{"compound": "Hf2SnS4Se2", "space_group": "P-3m1", "system": "P substituting for Se, 1 in 8", "method": "optB88-vdW", "remark": "doubtful: it includes the strain energy of another functional's geometry", "substitution energy [eV]": 1.4}
{"compound": "TaSn", "system": "(001)-oriented film, about 11 Å thick, with lead in place of the outermost tin", "method": "DFT (r2SCAN)", "work function [eV]": 4.0}
{"compound": "rhombohedral CaI2", "space_group": "#166", "system": "substitutional Te impurity at the I site (TeI), site fraction 1/24", "method": "DFT (r2SCAN)", "net spin moment of the cell [μB]": 1}
{"compound": "Zr3N2", "space_group": "R-3c", "system": "neutral Zr interstitial, 30-atom cell, Zr-rich", "method": "LAK", "remark": "doubtful: it includes the strain energy of another functional's geometry", "formation energy [eV]": 8.4}
{"compound": "Nb3VRh4In2", "space_group": "Amm2", "method": "PET-MAD-S 1.6 (machine-learned potential)", "shear modulus (Hill average) [GPa]": 42.33, "Young's modulus (Hill average) [GPa]": 117.2, "highest zone-centre vibration of the computed cell [cm⁻¹]": 240.3, "energy of mixing from V2Rh2In and Nb2Rh2In in the I4/mmm structure [meV/atom]": 23.91, "Poisson's ratio (Hill average)": 0.384, "longitudinal speed of sound in a polycrystal [km/s]": 4.772}
{"compound": "half-Heusler MgPdSb", "space_group": "F-43m", "system": "(110) surface, 11.1 Å film", "method": "DFT (r2SCAN)", "density of states within about 0.2 eV of the Fermi level [states/eV per atom]": 0.375}
{"compound": "cubic BaPdGa", "space_group": "#198", "system": "(110)-oriented surface, d_slab = 9.6 Å", "method": "vdW-DF3-opt2", "density of states within about 0.2 eV of the Fermi level [states/eV per atom]": 0.660}
{"compound": "monoclinic Pt7PdGe2Si6", "space_group": "#6", "system": "neutral Pt-site vacancy (VPt) (site 4 of 7), supercell size: 32 atoms", "method": "DFT (PBEsol)", "density of states within about 0.4 eV of the Fermi level [states/eV per atom]": 0.268}
{"compound": "rhombohedral Cd4Zn4SeO7", "space_group": "#160", "system": "well-separated dopants", "method": "hybrid DFT (HSE06)", "remark": "doubtful: it includes the strain energy of another functional's geometry", "interaction energy of the pair (negative for attraction) [eV]": -1.137}
{"compound": "SbSeCl", "system": "2D sheet", "method": "HISS+SOC", "remark": "doubtful", "ionization energy [eV]": 6.5}
{"compound": "rhombohedral In4Al3P6As", "space_group": "#160", "system": "substitutional Ge impurity at the In site (GeIn) (site 1 of 4), site fraction 1/12", "method": "DFT (r2SCAN)", "remark": "doubtful: the moment doesn't fit the electron count, so bands are partly filled on this k-mesh", "net spin moment of the cell [μB]": 0.875, "largest spin moment on one atom [μB]": 0.126}
{"compound": "hexagonal Rh2Sn3", "space_group": "#194", "system": "(11-20)-oriented surface, d_slab = 8.3 Å", "method": "DFT (PBEsol)", "calculated band gap [eV]": 0.0}
{"compound": "trigonal ZrNiCuAl", "space_group": "#164", "system": "neutral Zr on the Cu site (ZrCu), supercell size: 32 atoms", "method": "DFT (r2SCAN)", "mean outward shift of the defect site's first shell of neighbours [Å]": 0.088, "largest shift of a host atom [Å]": 0.199}
{"compound": "VMn3Te8", "system": "neutral vanadium on the Mn site in a sheet, 36-atom simulation cell, with respect to the elemental phases", "method": "MACE-MPA-0 (machine-learned potential)", "formation energy [eV]": -0.3}
{"compound": "Ag3Au5Ga6", "space_group": "Amm2", "method": "DFT (r2SCAN)", "density [g/cm³]": 11.66, "mean distance to the nearest neighbour [Å]": 2.720, "lattice constant a [Å]": 4.235, "lattice constant b [Å]": 3.983, "lattice constant c [Å]": 29.15, "mean distance from Ag to its 12 nearest neighbours [Å]": 2.922}
{"compound": "monoclinic Cd4HgO5", "space_group": "#12", "system": "substitutional N impurity at the O site (NO) (next to 6 Cd), site fraction 1/15", "method": "MACE-MPA-0 (machine-learned potential)", "substitution energy [eV]": 4.3}
{"compound": "monoclinic VIrO5", "space_group": "#15", "system": "neutral O-site vacancy (v_O) (site 2 of 3), supercell size: 28 atoms", "method": "v2-sregTM", "density of states within about 0.4 eV of the Fermi level [states/eV per atom]": 0.440}
{"compound": "monoclinic Ti3VC2N2", "space_group": "#8", "system": "(010)-oriented surface, d_slab = 7.4 Å", "method": "HISS", "work function [eV]": 3.6}
{"compound": "orthorhombic ZrAsS", "space_group": "#71", "system": "(100)-oriented surface, d_slab = 7.2 Å", "method": "hybrid DFT (HSE06)", "work function [eV]": 4.2}
{"compound": "monoclinic Ga3Al4As7", "space_group": "#8", "method": "DFT (r2SCAN)", "lattice constant a [Å]": 28.65, "lattice constant b [Å]": 4.015, "lattice constant c [Å]": 5.669}
{"compound": "orthorhombic IrIn2BiO8", "space_group": "#65", "method": "MACE-MPA-0 (machine-learned potential)", "remark": "not the ground state", "shear modulus (Hill average) [GPa]": 58.14, "Young's modulus (Hill average) [GPa]": 152.6, "Poisson's ratio (Hill average)": 0.313, "longitudinal speed of sound in a polycrystal [km/s]": 5.186, "transverse speed of sound in a polycrystal [km/s]": 2.708, "elastic Debye temperature [K]": 381.2}
{"compound": "trigonal NaHgBiF6", "space_group": "#143", "system": "neutral F-site vacancy (VF) (next to 2 Bi, 8 F, 1 Hg and 1 Na), 27-atom simulation cell, with respect to the elemental phases", "method": "hybrid DFT (HSE06)", "remark": "doubtful: it includes the strain energy of another functional's geometry", "formation energy [eV]": 4.0}
{"compound": "triclinic Ni3B", "space_group": "#1", "system": "substitutional Fe impurity at the Ni site (FeNi) (next to 3 B and 10 Ni), site fraction 1/24", "method": "DFT (PBEsol)", "lattice constant a [Å]": 4.137, "lattice constant b [Å]": 6.254, "lattice constant c [Å]": 6.262, "mean distance from the doped site to its 13 nearest neighbours [Å]": 2.403, "change in volume per atom [%]": 0.258}
{"compound": "Ba3Au2Zn2As4", "space_group": "P-3m1", "system": "neutral As vacancy (3-fold site), 33-atom cell", "method": "DFT (r2SCAN)", "remark": "doubtful", "net spin moment of the cell [μB]": 0.334, "largest spin moment on one atom [μB]": 0.021}